Simulation summary

Within PBEsol, Pb2HfRuO6 [No. 225] (+2.25% uniaxial strain along [110]) is found to have a D(E) averaged from about 0.2 eV below to about 0.2 eV above E_F of 0.303 states/eV per atom, a spin polarization near E_F of -78.32 %, a largest on-site spin moment of 1.357 μB, an energy difference ΔE with respect to the unstrained lattice of 3.604 meV per atom and a longitudinal stress in uniaxial tension (+) or compression (−) of 4.122 GPa.
Within PBE, Cu3HgC [No. 221] (+1.2% biaxial strain in the (001) plane) is found to have an energy difference ΔE with respect to the unstrained lattice of 2.533 meV per atom and an average in-plane stress (σ_xx + σ_yy)/2 (tensile > 0) of 2.651 GPa.
Within RPBE, Ba2LiScO4 [No. 123] (+0.5% biaxial strain in the (001) plane) is found to have a conduction-band effective mass of 0.54 mₑ.
Within PBE, RhNi2 [P-3m1] is found to have an atomic volume of 12.3 A^3/atom.
Within PBE, KBiTe2 [No. 166] (+1.6% biaxial strain in the (0001) plane) (remark: doubtful) is found to have an average high-frequency dielectric constant of 11.50 and a n_avg (long-wavelength limit, mean over directions) of 3.392.
Within r2SCAN, In4GaAlN6 [No. 8] (-2.4% uniaxial strain along [100]) is found to have a reciprocal of the direction-averaged inverse hole effective mass of 0.308 mₑ, an energy difference ΔE with respect to the unstrained lattice of 5.165 meV per atom and a longitudinal stress in uniaxial tension (+) or compression (−) of -4.770 GPa.
NiZnSn2 [No. 164] (-1% biaxial strain in the (11-20) plane) was studied in PBEsol, where its perpendicular strain ε_⊥ along the (11-20) normal equals 0.945 %.
TaMo3N4 [No. 10] (+1.5% uniaxial strain along [001]) was studied in LDA, where its D(E) averaged from about 0.2 eV below to about 0.2 eV above E_F equals 0.498 states/eV per atom.